{"compound": "InAl3P3As", "space_group": "P3m1", "method": "r2SCAN+D3(BJ)", "formation energy [eV/atom]": -0.59}